Computed values

1. Mg3Hg2SnSe6 [No. 5]: r2SCAN calculated band gap 0.00 eV
2. Hf3Sr4O10 [No. 139], P = 10 GPa: B3LYP calculated band gap 5.69 eV
3. SiCl3 [No. 148], shear strain of +0.75% between the [1-100] and [11-20] directions: DD-r2SCANH (remark: doubtful: the k-points may have missed a band edge, or a crossing of bands) calculated band gap 8.53 eV
4. SnHfS2Se2 [C2/m]: LDA calculated band gap 0.00 eV